DFT results

Within PBEsol on HSE06 bands, holes in SnGe3O8 (Immm) is found to have a highest phonon energy ħω_max of 103 meV.
rock-salt ScAs (Fm-3m) was studied in DFT-r2SCAN, where its highest phonon energy ħω_max equals 36 meV.